Calculated properties

MnGaNO in Pca2₁, at the lattice parameters of ZnGaNO by r²SCAN → strong-absorption edge at α = 10 × 10⁴ cm⁻¹ 3.999 eV, 589 nm refractive index 2.246, 193 nm refractive index 2.393, optical constant k at λ = 193 nm 0.974
Zr₃S₃Se₂Te in P3m1, under biaxial strain of -1.6% in the (0001) plane by HSE06+D3(BJ) → calculated bandgap energy 0.00 eV
NpPd2Si2 in I4/mmm, +1.2% biaxial strain in the (110) plane by r²SCAN (remark: not the ground state; doubtful: the result may have an error that comes from the set-up or the analysis) → largest on-site spin moment 3.672 Bohr magnetons
NaAuC₂ in P4/mmm, under biaxial strain of -1% in the (001) plane by HSE06 → a-axis lattice constant 3.756 Å, length of lattice vector c 5.210 Å, mass density 5.513 g/cm³, mean NN distance 1.796 Å, d_min(Au–first shell) 1.988 Å, d_max from Au to its first coordination shell 1.988 Å
Sr₃Bi₂ in R-3c by PBEsol → harmonic average of the effective mass of holes over crystal directions 0.220 m_0
In₃GaAs₃Sb in Amm2, at the lattice parameters of In₃GaP₃Sb by r²SCAN → Debye temperature (elastic) 251.7 K
CaF₂ in P6₃/mmc, at 4 GPa by HSE06 → calculated minimum vertical band gap 8.440 eV; vs experimental value: CaF2 (fluorite, Fm-3m) at ambient pressure: smallest direct gap = 11.7 eV (single crystal, Γ15-Γ1 interband transition, above exciton peak, reflection spectra)
Al2B4As3PSb2 in Cm by HSE06 → V/N 17.7 Å3/atom
La₇YO₁₂ in Pm, at 12 GPa by PBEsol → V/N 13.9 Å3/atom
SnCl₂ in Pnma, at the lattice parameters of SnBr₂ by r²SCAN+rVV10 → calculated minimum vertical band gap 3.131 eV; vs experimental value: unstrained SnCl2 (Pnma): band gap = 3.9 eV
ZnSb₂SeSCl₂ in Cm, at the lattice parameters of HgSb₂SeSCl₂ by HSE06 → strong-absorption edge at α = 10 × 10⁴ cm⁻¹ 1.511 eV, reflectivity at 589 nm 30.43 %, 589 nm refractive index 2.840, optical constant k at λ = 589 nm 1.258, 193 nm refractive index 1.203, optical constant k at λ = 193 nm 2.103
AgGaSO in C2 by GW (G₀W₀@r²SCAN) (remark: doubtful: a label or description may not fit the structure that was computed) → strong-absorption edge at α = 10 × 10⁴ cm⁻¹ 3.594 eV, reflectivity at 589 nm 18.04 %, 589 nm refractive index 2.476, optical constant k at λ = 589 nm 0.035, 193 nm refractive index 2.283, optical constant k at λ = 193 nm 1.128
Ni₅GaP in P4/mmm, under biaxial strain of +0.8% in the (100) plane by r²SCAN → length of lattice vector c 6.209 Å, mass density 8.244 g/cm³, mean NN distance 2.304 Å, d_min(P–first shell) 2.209 Å, d_max from P to its first coordination shell 2.228 Å, (100) out-of-plane strain -0.791 %
Bi₃RuFe₂O₉ in P-3m1 by SevenNet-l3i5 (machine-learned potential) → V/N 12.8 Å3/atom
TaCo2Ni in I-4m2, +3% shear strain between [100] and [001] by SevenNet-l3i5 (machine-learned potential) → ΔE vs. the undeformed cell 2.842 meV atom⁻¹, τ 2.484 GPa
LaPS in Pnma by r²SCAN → harmonic average of the effective mass of holes over crystal directions 2.043 m_0